With HSE, we obtain for an N vacancy near the interface of SiO2 on Si3N4 (3.6 Å into the amorphous Si3N4 from interface 2, at a site bonded to 3 Si) (remark: one site in one model; this method missed its lab check) an unrelaxed trap level (0 → -1, initial-state geometry) above the valence band top of amorphous Si3N4 of 4.12 eV, an E(q = -1, geometry of q = 0) − E(q = -1, relaxed geometry) of 1.20 eV, an unrelaxed trap level (-1 → 0, initial-state geometry) above the valence band top of amorphous Si3N4 of 1.41 eV, an E(q = 0, geometry of q = -1) − E(q = 0, relaxed geometry) of 1.51 eV and a ΔQ = (Σ mi ΔR_i²)^½ between charge states 0 and -1 of 3.8 amu^½ Å.